formula	case	functional	remark	log10 k_b (s⁻¹ per site, unit coverages) at 300 °C
on Ru(10-11), the step Ru(cyclo-CH₂CHCHCHCHCH)(CO)₃(a) → Ru(CO)₃(a) + cyclo-CH₂CHCHCHCHCH(a)	-	harmonic transition-state theory on RPBE//rev-vdW-DF2	a ligand is bound by another atom than usual; the barrier may be too low, as DFT didn't follow the whole path	7.8
elementary step SiH₄* → SiH₃* + H* on (CH₃)₃CN-covered Mo(110) with 2.9 preadsorbed (CH₃)₃CN per nm²	lateral cell area: 1.75 nm²	harmonic transition-state theory on RPBE//rev-vdW-DF2	an adsorbed state may be short-lived	6.2
reaction MoH2(Cp)* → MoH2* + (Cp)* on Si-terminated tetragonal MoSi2(112)	-	harmonic transition-state theory on optB88-vdW//rev-vdW-DF2	the same calculation in rev-vdW-DF2 missed its lab check on barriers; the surface itself rearranges; a much lower path may exist; the saddle is mainly another motion than the bond's breaking	5.5